DFT results

LAK on r2SCAN geometries run on amorphous InGaZnO4 cooled from the melt at 270 K/ps, Ga atom (bonded to 4 O; 3.11 Å from the defect) at an O vacancy with one H 4.0 Å away (charge +1; as H on metal; the missing O was bonded to 1 In and 2 Zn; the metals nearest to the vacant site are Zn at 1.8 Å, In at 2.2 Å, Zn at 2.3 Å, In at 2.8 Å and Ga at 3.1 Å) (remark: such values missed their lab check; a learned potential made the glass; includes a lasting rearrangement of the glass) finished: C_Q(⁷¹Ga) = -20.0 MHz
LAK on r2SCAN geometries run on non-crystalline In–Ga–Zn oxide with [In]:[Ga]:[Zn] = 3:2:1, Ga atom (bonded to 4 O; 2.45 Å from the defect) at an O vacancy (charge 0; the missing O was bonded to 1 In, 1 Ga and 1 Zn; nearest metals In at 1.8 Å, Ga at 2.5 Å, Zn at 2.6 Å, Zn at 2.7 Å and In at 3.3 Å) (remark: such values missed their lab check; a learned potential made the glass; it may ionize in a larger cell) finished: C_Q(⁷¹Ga) = 29.7 MHz
LAK on r2SCAN geometries run on amorphous ternary oxide containing indium and gallium in a mole ratio of 1 to 5, Ga atom (bonded to 5 O; 3.80 Å from the defect) at interstitial H (charge -1; as a hydroxyl; nearest metals Ga at 2.6 Å, In at 2.7 Å, Ga at 2.8 Å, Ga at 2.9 Å and Ga at 3.2 Å) (remark: such values missed their lab check; a learned potential made the glass; metals trap two of the electrons, and in HSE06 such forms are almost never as stable as charge +1; includes a lasting rearrangement of the glass) finished: C_Q(⁷¹Ga) = -9.5 MHz
r²SCAN run on amorphous Ga-Zn oxide (Ga:Zn = 1:2), Ga atom (neighbours O at 1.84, 1.87, 1.88 and 1.88 Å; nearest metal Zn at 2.87 Å; 2.49 Å from the defect) at interstitial H (charge +1; as a hydroxyl; nearest metals Zn at 2.3 Å, Zn at 2.4 Å, Ga at 2.5 Å, Zn at 2.8 Å and Zn at 3.0 Å) (remark: such values missed their lab check; a learned potential made the glass; the sign means little, as η is near 1) finished: C_Q(⁷¹Ga) = -13.0 MHz, ηQ = 0.99
LAK on r2SCAN geometries run on amorphous ternary oxide containing indium and gallium in a mole ratio of 1 to 2, Ga atom (bonded to 4 O; 3.23 Å from the defect) at interstitial H (charge -1; as H on metal; nearest metals Ga at 1.6 Å, Ga at 2.2 Å, Ga at 2.6 Å, In at 2.8 Å and Ga at 3.1 Å) (remark: such values missed their lab check; a learned potential made the glass; usually not the lowest form at this charge) finished: C_Q(⁷¹Ga) = 24.6 MHz
LAK on r2SCAN geometries run on amorphous Ga-Zn oxide (Ga:Zn = 5:1), Ga atom (bonded to 4 O; 3.88 Å from the defect) at interstitial H (charge -1; as a hydroxyl; nearest metals Ga at 2.3 Å, Zn at 2.4 Å, Ga at 2.6 Å, Ga at 3.1 Å and Zn at 3.2 Å) (remark: such values missed their lab check; a learned potential made the glass; metals trap two of the electrons) finished: C_Q(⁷¹Ga) = 16.1 MHz
r²SCAN run on amorphous In-Ga-Zn oxide (In:Ga:Zn = 2:3:1), Ga atom (bonded to 5 O; to 4 O without the defect; 3.73 Å from the defect) at interstitial H (charge +1; as a hydroxyl; nearest metals Ga at 2.5 Å, Ga at 2.6 Å, Ga at 2.6 Å, Zn at 2.7 Å and In at 2.8 Å) (remark: such values missed their lab check; a learned potential made the glass) finished: C_Q(⁷¹Ga) = -21.0 MHz, ηQ = 0.84
r2SCAN with semicore states run on amorphous ternary oxide containing gallium and zinc in a mole ratio of 1 to 1, Ga atom (bonded to 4 O at 1.80 to 1.88 Å) (the higher in coupling of 2 such), defect-free, quenched sample 6 (remark: such values missed their lab check; a learned potential made the glass; the sign means little, as η is near 1) finished: C_Q(⁷¹Ga) = -11.6 MHz
HSE06 on r2SCAN geometries run on non-crystalline In–Ga–Zn oxide with [In]:[Ga]:[Zn] = 2:1:3, Ga atom (bonded to 4 O; 3.54 Å from the defect) at an O vacancy holding one H (charge -1; as H on metal; the missing O was bonded to 2 In and 2 Zn; nearest metals Zn at 1.8 Å, Zn at 1.9 Å, In at 2.4 Å, In at 3.1 Å and Zn at 3.5 Å) (remark: such values missed their lab check; a learned potential made the glass; the structure isn't a minimum in HSE06; it may ionize in a larger cell; metals trap two of the electrons, and in HSE06 such forms are almost never as stable as charge +1) finished: C_Q(⁷¹Ga) = 8.7 MHz
r²SCAN run on amorphous ternary oxide containing indium and gallium in a mole ratio of 1 to 1, Ga atom (bonded to 5 O; 2.69 Å from the defect) at interstitial H (charge +1; as a hydroxyl; nearest metals In at 2.5 Å, Ga at 2.7 Å, In at 2.7 Å, In at 2.8 Å and Ga at 2.9 Å) (remark: such values missed their lab check; a learned potential made the glass) finished: C_Q(⁷¹Ga) = 24.6 MHz, ηQ = 0.57
HSE06 on r2SCAN geometries run on non-crystalline In–Ga–Zn oxide with [In]:[Ga]:[Zn] = 1:2:1, Ga atom (bonded to 4 O; 3.11 Å from the defect) at interstitial H (charge -1; as a hydroxyl; nearest metals Zn at 2.3 Å, Zn at 2.4 Å, Ga at 2.6 Å, Zn at 2.8 Å and Ga at 3.1 Å) (remark: such values missed their lab check; a learned potential made the glass; metals trap two of the electrons, and in HSE06 such forms are almost never as stable as charge +1; the sign means little, as η is near 1) finished: C_Q(⁷¹Ga) = 11.6 MHz
HSE06 on r2SCAN geometries run on amorphous In-Ga-Zn oxide (In:Ga:Zn = 1:4:1), Ga atom (bonded to 5 O; to 4 O without the defect; 3.34 Å from the defect) at an O vacancy (charge 0; the missing O was bonded to 1 In and 2 Ga; nearest metals In at 1.2 Å, Ga at 1.6 Å, Ga at 3.2 Å, Ga at 3.3 Å and Ga at 3.4 Å) (remark: such values missed their lab check; a learned potential made the glass; includes a lasting rearrangement of the glass) finished: C_Q(⁷¹Ga) = 19.2 MHz
r²SCAN run on amorphous ternary oxide containing gallium and zinc in a mole ratio of 2 to 1, Ga atom (bonded to 4 O; 3.34 Å from the defect) at an O vacancy holding one H (charge -1; as H on metal; the missing O was bonded to 2 Ga and 2 Zn; nearest metals Ga at 1.8 Å, Zn at 2.1 Å, Zn at 2.1 Å, Ga at 2.4 Å and Ga at 3.3 Å) (remark: such values missed their lab check; a learned potential made the glass; metals trap two of the electrons; includes a lasting rearrangement of the glass) finished: C_Q(⁷¹Ga) = 22.0 MHz, ηQ = 0.34
HSE06 on r2SCAN geometries run on non-crystalline Ga2O3, Ga atom (with a share of the trapped electrons; neighbours O at 1.89, 1.98 and 2.02 Å; nearest metal Ga at 2.52 Å; 1.69 Å from the defect) at an O vacancy (charge 0; the missing O was bonded to 3 Ga; nearest metals Ga at 1.4 Å, Ga at 1.7 Å, Ga at 2.3 Å, Ga at 3.3 Å and Ga at 3.4 Å) (remark: such values missed their lab check; a learned potential made the glass; includes a lasting rearrangement of the glass; the sign means little, as η is near 1) finished: C_Q(⁷¹Ga) = -18.3 MHz, ηQ = 0.99
HSE06 on r2SCAN geometries run on amorphous In-Ga-Zn oxide (In:Ga:Zn = 4:1:1), Ga atom (bonded to 5 O; 3.99 Å from the defect) at an O vacancy holding one H (charge +1; as H on metal; the missing O was bonded to 3 In; nearest metals In at 2.1 Å, In at 2.2 Å, In at 2.9 Å, In at 3.7 Å and In at 3.7 Å) (remark: such values missed their lab check; a learned potential made the glass) finished: C_Q(⁷¹Ga) = 18.6 MHz
HSE06 on r2SCAN geometries run on amorphous ternary oxide containing indium and gallium in a mole ratio of 3 to 1, Ga atom (bonded to 4 O; 3.95 Å from the defect) at interstitial H (charge -1; as H on metal; nearest metals In at 1.8 Å, In at 1.9 Å, Ga at 2.8 Å, In at 3.1 Å and In at 3.4 Å) (remark: such values missed their lab check; a learned potential made the glass; usually not the lowest form at this charge) finished: C_Q(⁷¹Ga) = 23.0 MHz
r2SCAN with semicore states run on non-crystalline In–Ga–Zn oxide with [In]:[Ga]:[Zn] = 1:3:2, Ga atom (bonded to 4 O at 1.81 to 1.90 Å), defect-free, quenched sample 6 (remark: such values missed their lab check; a learned potential made the glass) finished: C_Q(⁷¹Ga) = 25.0 MHz
HSE06 on r2SCAN geometries run on amorphous In-Ga-Zn oxide (In:Ga:Zn = 3:1:1), Ga atom (bonded to 5 O; 3.05 Å from the defect) at interstitial H (charge -1; as a hydroxyl; nearest metals Zn at 2.3 Å, In at 2.5 Å, Zn at 2.5 Å, In at 2.7 Å and In at 3.0 Å) (remark: such values missed their lab check; a learned potential made the glass; metals trap two of the electrons, and in HSE06 such forms are almost never as stable as charge +1) finished: C_Q(⁷¹Ga) = -29.9 MHz
LAK on r2SCAN geometries run on non-crystalline In–Ga–Zn oxide with [In]:[Ga]:[Zn] = 1:3:6, Ga atom (bonded to 4 O at 1.82 to 1.88 Å), defect-free, quenched sample 7 (remark: such values missed their lab check; a learned potential made the glass) finished: C_Q(⁷¹Ga) = -14.0 MHz